Simulation summary

NaRuSi in P4/nmm by r2SCAN -> enthalpy of formation -0.34 eV atom⁻¹
TiV4HgCd2 in P4/nmm by r2SCAN -> enthalpy of formation 0.01 eV atom⁻¹
KNa3Ga4Te8 in C2 by r2SCAN+rVV10 -> enthalpy of formation -0.71 eV atom⁻¹
IrSb2 in P21/c by r2SCAN+rVV10 -> enthalpy of formation -0.43 eV atom⁻¹